Computed values

| Formula | Case | Method | Remark | Stable charge state at the VBM of amorphous InGa3Zn2O8 [e] | Stable charge state at the CBM of amorphous InGa3Zn2O8 [e] |
|---|---|---|---|---|---|
| Ga vacancy near the interface of amorphous Al2O3 on amorphous InGa3Zn2O8 | 2.2 Å deep in a-InGa3Zn2O8, measured from interface 1 | TASK | one site in one model; shallow levels aren't counted; the defect moves or rebonds away from this site; includes a wider rearrangement of the stack | 1 | -3 |
| near-interface oxygen vacancy in a-HfO2/a-InGa3Zn2O8 | at a depth of 4.1 Å in amorphous InGa3Zn2O8 from interface 1, with 1 Ga and 2 In nearest neighbors | TASK | one site in one model; shallow levels aren't counted; a nearby site is lower; a lower structure may be missing | 2 | 0.00 |